DFT results

1. monoclinic (P21/c) ZrO2, clamped to the polar phase's (101) plane at -3% biaxial strain, in its own lowest orientation: r2SCAN+rVV10 (remark: the monoclinic phase is strongly distorted) mean Z* of Zr 5.37 e, mean Z* of O -2.69 e